Q: What does HSEsol give for Cd2MgZn3O6 (P1)?
A: The calculated band gap is 1.95 eV.

Task: estimate the r²SCAN+rVV10 result for Mg5ZnTe6 (P-31m) (-2% uniaxial strain along [0001]).
Answer: volume 25.3 Å³ per atom

Task: estimate the r²SCAN result for Ga5AlN6 (#21) (remark: without LO-TO splitting).
Answer: top optical phonon 739 cm⁻¹

Task: estimate the PBEsol result for BaPtGa3 (#107).
Answer: density of states within about 0.2 eV of the Fermi level 0.487 states/eV per atom, shear modulus (Hill average) 31.06 GPa, Young's modulus (Hill average) 81.50 GPa, elastic constant C11 111.2 GPa, elastic constant C12 36.14 GPa and elastic constant C13 61.48 GPa

Task: estimate the r²SCAN+rVV10 result for BSi2P (#122) (at p = 4 GPa).
Answer: calculated band gap 0.47 eV

Q: What does WC give for TaNbMoPd (#216)?
A: The density of states within about 0.2 eV of the Fermi level is 1.118 states/eV per atom and the mean Fermi velocity is 3.439 10⁵ m/s.

Task: estimate the HSE06 result for ZrAuGa2 (#123).
Answer: lowest optical phonon at the zone centre (negative if imaginary) 63.52 cm⁻¹

Q: What does SG4 give for Ga4P2AsSb (#156) (+2% uniaxial deformation along [1-100])?
A: The energy relative to the unstrained cell is 2.341 meV/atom and the uniaxial stress, positive in tension is 1.977 GPa.

Q: What does PBE0-1/3 give for CdLiVO4 (#63) (at p = 5 GPa)?
A: The calculated smallest direct gap is 6.106 eV.

Task: estimate the HSE06 result for KNaCdSnS4 (#82) (remark: without LO-TO splitting).
Answer: top optical phonon 360 cm⁻¹

Q: What does HSE06 give for Be2CuAlTe4 (#121) (at p = 1.5 GPa)?
A: The calculated band gap is 2.31 eV.

Q: What does LDA give for Ti2S (#194)?
A: The density of states within about 0.2 eV of the Fermi level is 0.677 states/eV per atom.

Q: What does r²SCAN give for RuCuAl6 (#65)?
A: The resistivity at 300 K is 14.4 μΩ cm.

Task: estimate the SCAN0 result for zincblende magnesium selenide (under +2.4% shear between [001] and [110]).
Answer: calculated band gap 4.57 eV
Measurements on unstrained MgSe (zincblende, F-43m) find a band gap of 4.0 eV.

Q: What does r²SCAN+SOC give for Ca4Cu3AuGa2 (#8)?
A: The density of states within about 0.2 eV of the Fermi level is 0.455 states/eV per atom.

Task: estimate the HSEsol+SOC result for Mg6Tl2N (Fm-3m).
Answer: density of states within about 0.2 eV of the Fermi level 0.377 states/eV per atom